Calculated properties

At the r2SCAN meta-GGA level, Rh replacing Ti in C54 TiSi2 [Fddd] (12.5% Rh-doped) shows an a-axis length of 4.722 angstrom, a unit-cell edge length b of 8.234 angstrom, a lattice constant c of 8.530 angstrom, an average nearest-neighbor distance at the 10-coordinate dopant site of 2.684 angstrom and a change in average atomic volume of -1.058 %.
According to r2SCAN meta-GGA, the (010) orthorhombic Au3Sn2 surface [Fdd2] (10.4 Å thin film) has an average distance from each atom to its closest neighbor of 2.784 angstrom, a geometric slab thickness excluding atomic radii of 8.292 angstrom and a minimum nearest-neighbour distance of 2.766 angstrom.
According to MVS, the (11-20) rhombohedral B4PAs2Sb surface [R3m] (8.5 Å thin film) has a VBM depth below vacuum of 5.32 eV.
At the r2SCAN meta-GGA level, orthorhombic Ni2Cu5Al [Pbam] shows an a-axis length of 5.070 angstrom, a unit-cell edge length b of 10.12 angstrom and a lattice constant c of 3.543 angstrom.
According to r2SCAN+rVV10, a neutral vacant Al site (site 1 of 3) in rhombohedral In2Ga2Al3N7 [R3m] (42-atom cell, μi = μi(pure element)) has a formation energy of 8.83 eV.
According to HSE06+D3(BJ), a neutral interstitial Cu atom in rhombohedral Ga2PbBr6 [R3] (supercell of 36 atoms) has a calculated widest gap in the density of states around EF of 2.275 eV and a calculated E_gap (HOMO-LUMO) of 0.000 eV.
According to SOGGA, Fe9Se8 [Fm-3m] (remark: doubtful: it includes the strain energy of another functional's geometry) has an enthalpy of formation of -0.21 eV/atom.
According to DFT-LDA, the (100) orthorhombic ordered Mg0.5Zn0.5O surface [Pmma] (19.1 Å thin film) has an electron affinity of 3.14 eV.
According to r2SCAN meta-GGA, tetragonal Sr2AuAl7 [P4mm] has an average DOS within approximately ±0.4 eV of the Fermi level of 0.281 states/eV per atom.
At the BEEF-vdW level, Ti replacing vanadium in orthorhombic MgVO3 [Cmcm] (sublattice concentration 1/6) shows a net spin magnetic moment per cell of 5 Bohr magnetons and a maximum site-projected spin moment of 0.998 Bohr magnetons.
At the r2SCAN+rVV10 level, monoclinic Ge2SnCl8 [C2/m] shows a hole effective mass (harmonic mean over directions) of 0.839 mₑ.
At the r2SCAN+SOC level, the (0001) hexagonal Mg3Hf3Zr surface [P63/m] (7.4 Å thin film) shows an E_vac − EF of 4.01 eV.
At the r2SCAN+D3(BJ) level, a freestanding sheet of monoclinic PVS4 [C2/m] (1-layer) (remark: doubtful) shows an electron affinity of 5.72 eV.
At the PBEsol+DMFT level, Ti substituting for Mn in Cu2Sb-type MnAlGe [P4/nmm] (1 in 8) shows a largest long-lived d-shell local moment in the paramagnetic state of 2.255 Bohr magnetons and a highest instantaneous on-site magnetic moment of the d electrons of 2.771 Bohr magnetons.
At the HISS level, K6H4ClF [C2/m] shows a S-wave velocity of the polycrystalline material of 2.556 km/s and an elastic Debye temperature θD of 294.0 K.
At the GGA-PBEsol level, tetragonal Sc2PdAg [P4/mmm] shows a mean atomic volume of 18.4 Å3/atom.